r²SCAN+rVV10 with HSE06 band edges gives a film of cubic ZnS(110) on Si3Ge(112) [diamond structure (110)] a VBO (ZnS − Si3Ge) of -1.89 eV and a CBO (ZnS − Si3Ge) of 0.692 eV. r²SCAN+rVV10 gives BaNbO3(110)/CaO(100) a shortest nearest-neighbor distance across the interface of 1.94 Å and a potential step due to the interface dipole of 2.01 eV. r²SCAN with HSE06 band edges gives the Zr/Cd2SeTe(001) interface (remark: this method failed a lab check: a barrier's change between two contacts on one III–V crystal; this method failed a lab check: a barrier's change between two nitrides or other such compounds on Si or Ge) a Schottky barrier to the conduction band of -0.0464 eV and a Schottky barrier to the valence band of 1.14 eV. r²SCAN+rVV10 with HSE06 band edges predicts that a film of NaCl(100) on K2HgO2(001) has a VBO (NaCl − K2HgO2) of -1.66 eV and a CBO (NaCl − K2HgO2) of 1.74 eV.